Calculated properties

With r2SCAN+rVV10, we obtain for Tl3BiF6 [R3] a crystallographic density Dx of 7.91 g/cm3, an energy relative to competing phases of 40 meV atom⁻¹ and a cohesive energy of the solid of 3.67 eV/atom.
With DFT (r2SCAN), we obtain for Ga3AsP2 [P3m1] a theoretical bandgap of 1.6 eV.
Calculations on CsLaO2 [R-3m] with DFT (r2SCAN) yield an ion-clamped dielectric constant of 3.80, a minimum optical vibrational frequency of 44 cm-1 and a maximum phonon frequency ω_max of 450 cm-1.
With r2SCAN+rVV10, we obtain for CaGeSe2 [Pm] a larger of the average electron and hole effective masses of 0.36 m0.
Calculations on BaGe [Cmcm] with r2SCAN+rVV10, from the optical spectrum yield a plasma frequency ωp of the free electrons of 1.81 eV.
With DFT (PBEsol), we obtain for BaSi5 [P6/mmm] a heat of formation of -0.1 eV/atom.
Calculations on CsAsTeO6 [P312] with DD-r2SCANH with spin-orbit coupling yield an excess of the smallest direct bandgap over the fundamental bandgap at the DD-r2SCANH level of 0.31 eV.
Calculations on K2RhInH6 [Fm-3m] with hybrid DFT (HSE06) yield a theoretical minimum direct energy gap of 1.21 eV, a crystallographic density Dx of 3.64 g/cm3 and an energy relative to competing phases of 85 meV atom⁻¹.
With DFT (r2SCAN), we obtain for NbMoSeS2 [P-1] a mean interband contribution to Im ε between 800 and 2500 nm of 10.2, an average C_abs/V of a small sphere in water (λ = 700–1350 nm) of 4.0 μm² per μm³ and an average C_abs/V of a small sphere in water (λ = 400–700 nm) of 9.0 μm² per μm³.
Calculations on cotunnite-type SnCl2 [Pnma] with r2SCAN+rVV10 yield a crystallographic density Dx of 4.01 g/cm3, an energy relative to competing phases of -231 meV atom⁻¹ and a cohesive energy of the solid of 3.25 eV/atom. When it is measured, the density is 3.95 g/cm³ (given as specific gravity) and the cohesive energy is 870.6 kJ/mol (standard enthalpy of atomisation at 298 K).
With r2SCAN+rVV10, we obtain for Lu6MoSb2 [P-62m] a crystallographic density Dx of 10.07 g/cm3, an energy relative to competing phases of -38 meV atom⁻¹, a cohesive energy of the solid of 4.95 eV/atom and a Fermi-level density of states of 0.26 per eV per atom.
With r2SCAN+rVV10, averaged at 300 K, we obtain for Zn2SeCl2 [P-4m2] an avg. mh* of 0.80 m0.
With r2SCAN+rVV10, we obtain for double perovskite Cs2BiInBr6 [Fm-3m] a net magnetization of 0.0 Bohr magnetons per atom.
With DFT (r2SCAN), we obtain for Sc3NiC4 [Immm] a volume per atom of 11 A^3/atom.
Calculations on BaSrMoO5 [Pna21] with DFT (r2SCAN) yield a heat of formation of -2.8 eV/atom.
Calculations on La2SiO4Te [Pbcm] with DFT (r2SCAN) yield a conduction-band density of states effective mass of 5.04 m0, a m*e along the lightest axis of 4.70 m0, a maximum directional electron effective mass of 5.23 m0, an energy of the next band above the CBM at the same k-point, relative to the CBM of 0.14 eV, a DOS effective mass md* for holes of 1.91 m0 and a mh* along the lightest direction of 0.37 m0.
With DFT (PBEsol), we obtain for ε-zirconium dihydride [I4/mmm] an electron-phonon resistivity at 300 K along the direction of highest conductivity of 12.82 uOhm cm, a ratio of the resistivity along the least conductive direction to that along the most conductive of 1.06, a phonon-limited electrical resistivity at 77 K from the Ziman formula of 2.11 uOhm cm, a phonon-limited TCR at 300 K of 0.40 % per K, a Drude relaxation time at 300 K of 26.4 fs and a ħω_p (PBEsol) of 3.73 eV.
With the learned potential PET-MAD, at its own relaxed structure and not DFT's, we obtain for ThAu2N [Cmcm] a volume after relaxation with a machine learning potential of 20.14 A^3/atom, a MLIP formation energy (MLIP-relaxed structures) of -1.045 eV/atom and a formation energy with respect to competing phases, with relaxations and energies from the same ML interatomic potential of 14 meV atom⁻¹.
With r2SCAN+rVV10, we obtain for vacancy-ordered double perovskite cesium hexaiodostannate a theoretical Kane energy EP of the lowest direct interband transition of 0.00 eV and a theoretical absorption onset offset E_onset − Eg of 0.51 eV.
Calculations on Rb2PtH6 [Fm-3m] with DFT (r2SCAN) yield a Raman scattering efficiency of the strongest peak in the 1800–2800 cm⁻¹ range of 207.0 10⁻⁹ per cm and steradian.
Calculations on K2MoO3F2 [Pna21] with DFT (r2SCAN) yield a heat of formation of -2.6 eV/atom.
Calculations on SrSnF4 [P4/nmm] with hybrid DFT (HSE06) yield a theoretical bandgap of 4.5 eV.
With r2SCAN+rVV10, we obtain for Y4CdBr12 [C2/m] a theoretical Kane energy EP of the lowest direct interband transition of 0.06 eV.
Calculations on TaS2 [C2/m] with optB86b-vdW yield a crystallographic density Dx of 7.06 g/cm3, an energy relative to competing phases of 17 meV atom⁻¹ and a Fermi-level density of states of 0.34 per eV per atom. In experiments on TaS2 (phase not stated), the density is 6.86 g/cm³.